Computed values

optB86b-vdW on r2SCAN geometries predicts that titanium at the iridium position (TiIr) in IrSi (Pnma, No. 62) (remark: not checked against measurements) has a dissolution energy of Ti with elemental bulk Ti and Ir as reference states of -0.14 eV.

PBEsol on r2SCAN geometries gives Rh on Nb's site in NbC (Fm-3m) (remark: not checked against measurements; the ideal crystal is unstable in this method) a dissolution energy of Rh with elemental bulk Rh and Nb as reference states of 3.68 eV.

DFT-r2SCAN gives F at a vacancy trap on the Al sublattice of Ta2AlC (P63/mmc, No. 194) (vacancy creation plus F insertion beside 2 Al and 2 Ta, HF dissociating to supply F and give off H2, removed Al at the pure element's chemical potential) (remark: not checked against measurements) a dissolution energy neglecting zero-point vibrations of 2.17 eV and a heat of solution with zero-point correction of 2.11 eV.

PBEsol on r2SCAN geometries predicts that Ru on Ta's site in Ta5N6 (P63/mcm) (the lowest of the inequivalent sites) (remark: not checked against measurements) has a dissolution energy of Ru with elemental bulk Ru and Ta as reference states of 3.00 eV.

optB86b-vdW on r2SCAN geometries gives an interstitial gold atom (Au_i) in Ni3Si (Pm-3m, No. 221) (remark: not checked against measurements; it pushes an atom of Ni off its site) a solution energy of Au relative to bulk Au of 4.34 eV.

DFT-r2SCAN gives interstitial C in TiN (Fm-3m) (most stable site, C takes a site of N and pushes that atom out, C next to 1 N, host N displaced off the lattice sites, C taken from diamond) (remark: not checked against measurements) a dissolution energy neglecting zero-point vibrations of 5.62 eV.

PBEsol on rescaled r2SCAN geometries gives Cl at a vacancy trap on the Ti sublattice of TiB2 (P6/mmm, No. 191) (Cl coordinated by 6 B and 2 Ti, vacancy formation energy included, Cl referenced to Cl2 gas and removed Ti to elemental Ti) (remark: not checked against measurements) a dissolution energy neglecting zero-point vibrations of 10.04 eV and an impurity solution energy after r2SCAN zero-point correction of 10.08 eV.

RPBE on rescaled r2SCAN geometries predicts that F at a vacancy trap on the Ni sublattice of Ni2Al3 (P-3m1, No. 164) (F coordinated by 2 Al, vacancy formation energy included, F referenced to F2 gas and removed Ni to elemental Ni) (remark: not checked against measurements) has a dissolution energy neglecting zero-point vibrations of -1.13 eV and an impurity solution energy after r2SCAN zero-point correction of -1.11 eV.

PBEsol on r2SCAN geometries gives Be on Ti's site in TiAlN2 (I41/amd) (an ordered alloy) (remark: not checked against measurements) a dissolution energy of Be with elemental bulk Be and Ti as reference states of 2.20 eV.

DFT-r2SCAN gives Ga on Ta's site in Ta2N (P-31m) (remark: not checked against measurements) a dissolution energy of Ga with elemental bulk Ga and Ta as reference states of 2.51 eV.

optB86b-vdW on r2SCAN geometries predicts that an interstitial tantalum atom (Ta_i) in V2AlC (P63/mmc, No. 194) (remark: not checked against measurements; it pushes an atom of V off its site) has a solution energy of Ta relative to bulk Ta of 4.02 eV.

RPBE on rescaled r2SCAN geometries gives P at a vacancy trap on the Al sublattice of OsAl (Pm-3m, No. 221) (P coordinated by 8 Os and 6 Al, vacancy formation energy included, P from PH3 releasing H2, removed Al referenced to elemental Al) (remark: not checked against measurements) a dissolution energy neglecting zero-point vibrations of 0.53 eV and an impurity solution energy after r2SCAN zero-point correction of 0.34 eV.

HSE06 on r2SCAN geometries predicts that amorphous Ta3N5 with one added Ca atom (q = +2 e, Fermi level in mid-gap, arithmetic mean over the global-minimum sites of the cells) (remark: not checked against measurements; a learned potential made the glass) has a solution energy relative to a free Ca atom of -6.93 eV.

optB86b-vdW on r2SCAN geometries predicts that potassium at the molybdenum position (KMo) in MoC (P-6m2, No. 187) (remark: not checked against measurements) has a dissolution energy of K with elemental bulk K and Mo as reference states of 9.79 eV.

DD-PBE0 on r2SCAN geometries predicts that amorphous Na2Si2O5 with one added Rh atom (q = +2 e, Fermi level in mid-gap, arithmetic mean over the global-minimum sites of the cells) (remark: not checked against measurements; a learned potential made the glass) has a solution energy relative to a free Rh atom of -3.15 eV.

DFT-r2SCAN gives tungsten at the ruthenium position (WRu) in RuSi (Pm-3m, No. 221) (remark: not checked against measurements; may not be converged with the cell's size) a dissolution energy of W with elemental bulk W and Ru as reference states of 1.52 eV.

optB86b-vdW on r2SCAN geometries predicts that yttrium at the aluminum position (YAl) in CuAl2 (I4/mcm, No. 140) (remark: not checked against measurements) has a dissolution energy of Y with elemental bulk Y and Al as reference states of -0.69 eV.

DFT-r2SCAN predicts that vanadium at the tungsten position in WSi2 (I4/mmm, No. 139) (remark: not checked against measurements; may not be converged with the cell's size) has a dissolution energy of V with elemental bulk V and W as reference states of -0.50 eV.

PBEsol on r2SCAN geometries predicts that yttrium at the aluminum position (YAl) in NbAl3 (I4/mmm, No. 139) (lowest-energy inequivalent site) (remark: not checked against measurements) has a dissolution energy of Y with elemental bulk Y and Al as reference states of 1.66 eV.

RPBE on rescaled r2SCAN geometries gives F at a vacancy trap on the Ti sublattice of TiTaN2 (I41/amd, No. 141) (F with 6 N, 2 Ta, 1 Ti neighbours, energy includes forming the Ti vacancy, reference states F2 gas for the impurity and pure Ti for the removed atom) (remark: not checked against measurements; the real crystal is probably full of vacancies, unlike this ideal one) a dissolution energy neglecting zero-point vibrations of 1.45 eV and an impurity solution energy after r2SCAN zero-point correction of 1.50 eV.

HSE06 on r2SCAN geometries gives amorphous ZrSiO4 with one added Mo atom (q = +4 e, Fermi level in mid-gap, arithmetic mean over the global-minimum sites of the cells) (remark: not checked against measurements; a learned potential made the glass) a solution energy relative to a free Mo atom of -4.36 eV.

DD-PBE0 on r2SCAN geometries predicts that an extra Pb atom in hydrogenated amorphous silicon nitride (SiN:H) with 20% H (charge +1, Fermi level at mid-gap, mean over cells' lowest sites) (remark: not checked against measurements; the glass is a bond-switching model; the guest binds to a flaw of the glass in some cells) has a solution energy relative to a free Pb atom of -0.59 eV.

PBEsol on r2SCAN geometries predicts that K on Ti's site in Ti5Si3 (P63/mcm) (the lowest of the inequivalent sites) (remark: not checked against measurements) has a dissolution energy of K with elemental bulk K and Ti as reference states of 5.22 eV.

RPBE on r2SCAN geometries predicts that zinc at the silicon position (ZnSi) in NiSi2 (Fm-3m, No. 225) (chemical-potential range limited by precipitation of the pure elements or by vacancies forming spontaneously, without other compounds as competing phases) (remark: not checked against measurements) has a Zn impurity formation energy in the Ni-rich limit, referenced to bulk Zn of -0.75 eV and a Zn impurity formation energy in the Si-rich limit, referenced to bulk Zn of -0.28 eV.